compound; space group; system; method; result
InAlNSb; P-4m2, No. 115; -; DFT (PBEsol); electronic DOS in a window of about ±0.4 eV centered on the Fermi energy 0.281 states/eV per atom
ScCoBC; Pmm2, No. 25; 1/1 superlattice; TASK; electronic DOS in a window of about ±0.4 eV centered on the Fermi energy 0.497 states/eV per atom
MgCoPtSi2; C2/m, No. 12; 1/1 superlattice; M11-L; electronic DOS in a window of about ±0.4 eV centered on the Fermi energy 0.454 states/eV per atom
TaTiW2; P4/mmm; 1 + 1 superlattice; DFT (PBEsol); "electronic DOS in a window of about ±0.4 eV centered on the Fermi energy 1.142 states/eV per atom; modulus of rigidity (Hill average) 71.59 GPa; E_VRH 194.9 GPa; VRH Poisson's ratio 0.361; speed of sound (longitudinal, polycrystalline) 4.625 km s⁻¹; polycrystalline transverse sound velocity 2.156 km s⁻¹"